Computed values

## AlCuNiZn in P4mm, No. 99
PBEsol results
bulk resistivity at room temperature: 6.2 μΩ cm

## CaCl₂Hg in R3̄m, No. 166, +1.12% shear strain between [0001] and [11-20]
r2SCAN results
theoretical band gap E_g: 3.42 eV

## MgPb₄S₅ in R3̄m, No. 166
HSE06 results
atomic volume: 24.7 Å³ per atom

## Au₃CaMg₂ in P4/mmm, No. 123
PET-OMat-S (machine-learned potential) results
elastic constant C44: 32.94 GPa
Poisson's ratio ν_H in the Hill approximation: 0.332
polycrystalline longitudinal sound velocity: 3.222 km/s
polycrystalline transverse sound velocity: 1.617 km/s
Debye temperature from elastic wave velocities: 199.0 K

## NbRbSe₄Tl₂ in I4̄2m, No. 121
r2SCAN results
formation enthalpy: -0.92 eV/atom

## Hf₃S₂Se₂Te₂ in P3m1, No. 156
HSE06 results
remark: doubtful: it includes the strain energy of another functional's geometry
formation enthalpy: -1.41 eV/atom

## LaMgNO in Pmc2₁, No. 26
PBEsol results
CBM effective mass: 0.35 m₀

## HfK₂O₆Ru in Fm3̄m, No. 225
r2SCAN results
atomic volume: 12.6 Å³ per atom

## RbKSb2S4 in C2, +1.6% biaxial strain in the (001) plane
HSE06 results
longest Rb–X distance (X = first-shell neighbor): 3.416 Å
(001) out-of-plane strain: -0.602 %

## Ag₂GeHgS₂Te₂ in Fmm2, No. 42
LDA results
electronic density of states near the Fermi level (within about 0.2 eV): 0.090 states/eV per atom

## Al₃BP₃Sb in Amm2, No. 38
r2SCAN results
formation enthalpy: -0.40 eV/atom

## Au₃Cu₅ in Cmmm, No. 65, -1.2% biaxial strain in the (001) plane
r2SCAN results
remark: without LO-TO splitting
highest Γ-point phonon frequency: 212 cm⁻¹

## As₄BeCdGe₂ in I4̄, No. 82
HSE06 results
theoretical smallest valence-to-conduction band gap at the same k-point: 1.125 eV

## Ta3Ag2Au in C2/m
PET-OMat-S (machine-learned potential) results
formation enthalpy: 0.22 eV/atom

## Ag₂Cs₃P₂Rb in Pm, No. 6
HSE06 results
remark: without LO-TO splitting
highest Γ-point phonon frequency: 278 cm⁻¹

## HfTi2S6 in P-31m
optPBE-vdW results
remark: without LO-TO splitting
highest Γ-point phonon frequency: 336 cm⁻¹